DFT (PBEsol) run on Ga4 La5 (C2/m) finished: density of states within about 0.2 eV of the Fermi level = 0.874 states/eV per atom
DFT-LDA run on Ge1 Ir3 La4 (Pmm2), P = 6 GPa finished: density of states within about 0.2 eV of the Fermi level = 0.557 states/eV per atom
rev-vdW-DF2 run on TaSnS4 (P-6m2) finished: density of states within about 0.2 eV of the Fermi level = 0.540 states/eV per atom
HISS run on Cu2 La3 Zn4 (C2/m), [100], [010] shear strain component = +1.2% finished: density of states within about 0.2 eV of the Fermi level = 0.662 states/eV per atom, energy relative to the unstrained cell = 0.136 meV/atom, shear stress = 0.188 GPa
DFT (PBEsol) run on Al1 As4 B4 N1 (R3m), P = 5 GPa (remark: doubtful) finished: density of states within about 0.2 eV of the Fermi level = 0.212 states/eV per atom
vdW-DF-C09 run on C2 Ta1 (P6/mmm), fixed TaB2 cell finished: density of states within about 0.2 eV of the Fermi level = 0.469 states/eV per atom, mean Fermi velocity = 8.068 10⁵ m/s
r2SCAN meta-GGA run on Ag1 Al3 Mn2 (P4/mmm), -3% [001] uniaxial strain finished: density of states within about 0.2 eV of the Fermi level = 0.340 states/eV per atom, spin polarisation near the Fermi level = -7.99 %, largest spin moment on one atom = 3.054 μB
r2SCAN meta-GGA run on Ca2AgHgAs2 (P-6m2) finished: density of states within about 0.2 eV of the Fermi level = 0.230 states/eV per atom
HSE06 hybrid DFT run on Al1 Pt6 Zr1 (P4/mmm) finished: density of states within about 0.2 eV of the Fermi level = 0.350 states/eV per atom, shear modulus (Hill average) = 91.33 GPa, Young's modulus (Hill average) = 243.5 GPa, elastic constant C11 = 320.9 GPa, elastic constant C12 = 195.1 GPa, elastic constant C13 = 208.1 GPa
r2SCAN meta-GGA run on Al2 Ga3 Zr3 (Pmmm), +1.5% (100) biaxial strain, out-of-plane dimension fixed finished: density of states within about 0.2 eV of the Fermi level = 0.464 states/eV per atom, energy relative to the unstrained cell = 5.920 meV/atom, mean in-plane stress, positive in tension = 3.317 GPa
DFT (PBEsol) run on Co2 Ir3 Rh1 W4 (C2), fixed Ru4Ir3RhCo2 cell finished: density of states within about 0.2 eV of the Fermi level = 0.816 states/eV per atom
r²SCAN+SOC run on Fe2 Ge2 Y1 (I4/mmm) finished: density of states within about 0.2 eV of the Fermi level = 0.344 states/eV per atom, largest spin moment on one atom = 2.755 μB, largest orbital moment on one atom, in size = 0.062 μB